Computed values

## clean W(110), ordered monolayer of the sulfonic acid C12H26O3S (R-SO3H → RSO3* + ½ H2, R = dodecyl), packing density 3.54 molecules/nm², 1 per supercell
rev-vdW-DF2 results
remark: this kind of calculation missed its lab check
molecular layer thickness, taken as the vertical distance from the uncoated surface's top atom to the layer's top atom, H not counted: 12.7 Å

## bare Cu2O(111), ordered monolayer of the thiol C6H5F9S (R-SH → RS* + H*, R = 1H,1H,2H,2H-perfluorohexyl, H* on a surface anion), 3.23 molecules per nm², 1 per cell
rev-vdW-DF2 results
remark: this kind of calculation missed its lab check; a non-stoichiometric surface may be more stable; includes a rearrangement of the surface
molecular layer thickness, taken as the vertical distance from the uncoated surface's top atom to the layer's top atom, H not counted: 8.1 Å

## unmodified HfO2(001) in the monoclinic phase, ordered monolayer of the carboxylic acid C12H24O2 (R-COOH → RCOO* + H*, R = undecyl, H* on a surface anion), packing density 2.53 molecules/nm², 2 per supercell
rev-vdW-DF2 results
remark: this kind of calculation missed its lab check; includes a rearrangement of the surface
molecular layer thickness, taken as the vertical distance from the uncoated surface's top atom to the layer's top atom, H not counted: 8.1 Å

## clean Ru(0001), ordered monolayer of the thiol C11H24OS (R-SH → RS* + ½ H2, R = 11-hydroxyundecyl), packing density 5.29 molecules/nm², 1 per supercell
rev-vdW-DF2 results
remark: this kind of calculation missed its lab check
molecular layer thickness, taken as the vertical distance from the uncoated surface's top atom to the layer's top atom, H not counted: 17.2 Å